Calculated properties

[r²SCAN+rVV10] KIn4As3Se2 (P-4m2, no. 115): cell volume per atom = 28.8 Å³/atom
[DFT (r2SCAN)] ordered Cd0.25Zn0.75SnN2 (P-4, no. 81): ΔEf = -0.02 eV per atom
[DFT (r2SCAN)] Mn2Al2Ge (P4/nmm, no. 129): elastic shear modulus = 67 GPa, modulus of elasticity in tension = 161 GPa
[r²SCAN+rVV10] Bi2VSbO6(SeO4)2 (P-31c, no. 163): cell volume per atom = 14.4 Å³/atom
[DFT (r2SCAN)] LaTa3N6(10-3) surface (P2_1/m, no. 11): surface energy = 1.09 J/m2
[r²SCAN+U+rVV10] CdI2-type CoO2: energy barrier for interlayer sliding = 1.48 meV/Å²
[DFT (LDA)] SrCa2Be2ZnSi3(010) surface (Cmcm, no. 63): WF = 3.76 eV
[DFT-PBEsol] Ta11Ru6Hg2 (I4/mmm), (001) surface: surface energy = 0.55 J/m2
[the study of adsorption in HSE06+D4 (starting from r²SCAN's structures)] ordered LiBa0.5Sr0.5GaN2(101) surface (P2_1, no. 4), slab: large (remark: at this coverage): H adsorption energy (HSE06+D4) = -0.99 eV
[r²SCAN+rVV10] GeAs2O7 (P1, no. 1): me* = 0.48 mₑ
[r²SCAN+rVV10] NaOH·H2O (Pca21): calculated band gap = 4.79 eV
[DFT (r2SCAN)] Hf4GaC2 (Cmcm): calculated band gap = 0.00 eV
[DFT (r2SCAN)] RaLa9Ge2S8 (P4/nmm, no. 129): cell volume per atom = 27.7 Å³/atom
[DFT (r2SCAN)] Y6AgAu2Al3O15 (P-62m): net magnetization = 0.00 Bohr magnetons per atom
[r²SCAN+rVV10] ordered Hg0.25Zn0.75S (Pmn2_1, no. 31): ΔEf = -0.77 eV per atom
[DFT (r2SCAN)] TbHSe (P-6m2, no. 187), neutral Tb monovacancy, terbium chemical potential at its upper limit: formation energy E_f = 7.65 eV
[DFT (r2SCAN)] Be2SiC2 (P6_3cm, no. 185): cell volume per atom = 8.4 Å³/atom
[DFT (r2SCAN)] CuAlF6 (R-3, no. 148): largest local moment = 1.26 μ_B, Js = 0.27 T, FM stabilisation energy against the most favourable competing order = 3 meV per magnetic atom
[r²SCAN+U] Ti4NbSbO13(001) surface (P2/m, no. 10), on: cation: E_ads(NH3) on a metal or metalloid ion = -1.09 eV
[hybrid DFT (HSE06)] MgSe (P42/mnm): calculated band gap = 3.63 eV; vs lab value: MgSe (zincblende, F-43m): band gap 4.0 eV
[DFT-PBEsol] CsSc18C9 (P-31m): cell volume per atom = 21.7 Å³/atom
[DFT (r2SCAN)] ordered Ge0.5Si0.5(0001) surface (R-3m, no. 166): ionization potential (IP) = 4.95 eV
[r²SCAN+rVV10] Cu4Ga3BTe8 (C2, no. 5): calculated band gap = 0.86 eV
[DFT (r2SCAN)] Sc5Hf2Ta3Os10(11-20) surface (R-3m, no. 166): WF = 4.45 eV
[DFT (r2SCAN)] Si: calculated density = 2.31 g cm⁻³, ΔE vs. competing phases = 0 meV per atom, cohesion energy = 4.67 eV per atom; vs lab value: density 2.3283 g/cm³ (293 K), cohesive energy 446 kJ/mol, or 4.62 eV per atom (enthalpy of atomisation at 298 K)
[DFT (r2SCAN)] Zr3AuGa (Pmc2_1, no. 26): largest local moment = 0.50 μ_B, Js = 0.00 T, Fermi-level spin polarization magnitude = 0.00 %, FM stabilisation energy against the most favourable competing order = -11 meV per magnetic atom
[DFT-PBEsol] HfZr2N3 (I4/mmm, no. 139): ΔEf = -1.92 eV per atom
[hybrid DFT (HSE06)] BeReON2H (R3m): calculated band gap = 1.14 eV
[DFT (r2SCAN)] RuSeS(110) surface (Pmn2_1, no. 31): ionization potential (IP) = 4.82 eV
[r²SCAN+rVV10] alpha-As2Te3 (C2/m, no. 12): calculated density = 6.04 g cm⁻³, ΔE vs. competing phases = -7 meV per atom, cohesion energy = 2.73 eV per atom; vs lab value: density 6 g/cm³ (monoclinic, single crystal, 293 K), cohesive energy 2.64 eV per atom (heats of formation)
[r²SCAN+rVV10] ordered SnSe0.75S1.25 (Cm, no. 8), Ag interstitial: partial atomic volume of a single added Ag atom = 17.4 Å3, change in total magnetic moment of the cell on adding one Ag atom = 0.00 μ_B
[DFT (r2SCAN)] AgAlS2(120) surface (Pna2_1, no. 33) (remark: on (120), next to Al and S): r2SCAN E_act for surface dissociation of H2 (gas-phase initial state) = 0.67 eV, Ea(H2* dissociation, r2SCAN) = 0.76 eV, energy of the H2 dissociation transition state with the r2SCAN functional = 0.67 eV, DFT-r2SCAN energy of side-by-side H2 dissociation products = 0.07 eV